DFT results

Calculations on NiCu12Au3 (P4/mmm) with r2SCAN yield an E_f of -0.03 eV/atom.